Calculated properties

crystal; symmetry; theory; result
Ba2Ca6Ir; Fm-3m; r2SCAN; "electrons per atom (filled shells, Ba 5p) 6.0; band centre from the Fermi level (filled shells, Ba 5p) -14.58 eV; electrons per atom (filled shells, Ir 5d) 8.9; band centre from the Fermi level (filled shells, Ir 5d) -2.08 eV"
Hg2Li2TeO6; C2/m, #12; r2SCAN; "electrons per atom (filled shells, Hg 5d) 9.7; band centre from the valence band top (filled shells, Hg 5d) -5.76 eV; electrons per atom (filled shells, Te 5s) 0.7; band centre from the valence band top (filled shells, Te 5s) -9.08 eV; electrons per atom (filled shells, Te 5p) 1.3; band centre from the valence band top (filled shells, Te 5p) -4.91 eV"
Ba5MgZn4; P4/mmm; r2SCAN; "electrons per atom (filled shells, Ba 5p) 6.0; band centre from the Fermi level (filled shells, Ba 5p) -14.12 eV; electrons per atom (filled shells, Zn 3d) 10; band centre from the Fermi level (filled shells, Zn 3d) -7.20 eV"
AlPt2Sr; R-3m, #166; r2SCAN; "electrons per atom (filled shells, Pt 5d) 9.2; band centre from the Fermi level (filled shells, Pt 5d) -3.57 eV; electrons per atom (filled shells, Al 3p) 2.3; band centre from the Fermi level (filled shells, Al 3p) -3.70 eV"
PuCrSr2O6; P-1, #2; r²SCAN+U; "electrons per atom (filled shells, O 2p) 4.9; band centre from the valence band top (filled shells, O 2p) -2.93 eV"
Y2Zn2Al; Immm; r2SCAN; "electrons per atom (filled shells, Y 4d) 2.3; band centre from the Fermi level (filled shells, Y 4d) -1.63 eV; electrons per atom (filled shells, Zn 3d) 9.9; band centre from the Fermi level (filled shells, Zn 3d) -7.39 eV; electrons per atom (filled shells, Al 3p) 3.1; band centre from the Fermi level (filled shells, Al 3p) -2.29 eV"
Mo3Ti2Si3; Ibam, #72; r2SCAN; "electrons per atom (filled shells, Ti 3d) 3.0; band centre from the Fermi level (filled shells, Ti 3d) -1.94 eV; electrons per atom (filled shells, Mo 4d) 5.4; band centre from the Fermi level (filled shells, Mo 4d) -2.72 eV; electrons per atom (filled shells, Si 3p) 2.9; band centre from the Fermi level (filled shells, Si 3p) -3.81 eV"
Tl2ScP2S7; C2; r²SCAN+rVV10; "electrons per atom (filled shells, Tl 6s) 1.9; band centre from the valence band top (filled shells, Tl 6s) -3.76 eV; electrons per atom (filled shells, Tl 6p) 0.8; electrons per atom (filled shells, Sc 3d) 1.6; electrons per atom (filled shells, P 3p) 2.9; electrons per atom (filled shells, S 3p) 4.6"